{"formula": "PdPt3Zr2Si4", "sg": "P-4m2", "case": "Zr(i)^{0}, 40-atom supercell, elemental reference states", "xc": "DFT (PBEsol)", "formation enthalpy [eV]": 3.9}